1. FeCoNi₂ in P4/mmm, +2% (001) biaxial strain: PBEsol density of states N(E) averaged over approximately E_F ± 0.2 eV 0.826 states/eV per atom, ⟨v_F⟩ 3.101 10⁵ m/s, spin polarization near the Fermi level -61.49 %, maximum spin magnetic moment on a single atom 2.757 μB, strain energy 8.486 meV atom⁻¹, mean biaxial stress (tension positive) 5.790 GPa
2. Nb₂RuAl₃ in R3̄m: N12 density of states N(E) averaged over approximately E_F ± 0.2 eV 0.844 states/eV per atom